Task: estimate the DFT-PBE result for Na2Bi2S3Te (Cm, #8).
Answer: B0 32 GPa